When Mn₃Pt (P6₃/mmc, hexagonal) (constrained to the Mn₃Pb lattice) is calculated with MACE-MPA-0 (machine-learned potential) (remark: without LO-TO splitting), the highest-frequency Γ mode without LO–TO splitting is 220 1/cm.
When Cs₃SbS₃ (R3m, rhombohedral) is calculated with hybrid DFT (HSE06), the calculated smallest valence-to-conduction band gap at the same k-point is 3.492 eV.